First-principles data

| compound | system | method | remark | transition level above valence band of monoclinic ZrO2 (+1/0) [eV] | transition level above valence band of monoclinic ZrO2 (0/-1) [eV] |
|---|---|---|---|---|---|
| interstitial-type O defect near the interface of a monoclinic ZrO$_2$(001) layer on non-crystalline SiO$_2$ | 3.6 Å into the monoclinic ZrO2 from interface 1, bonded to 1 O + 3 Zr at charge +2, bonded to 3 Zr at charge -2 | TASK | one site in one model; a metastable level in HSE06; the defect moves or rebonds away from this site; its depth differs with its charge; the same calculation in HSE06 missed its lab check | 0.36 | 1.91 |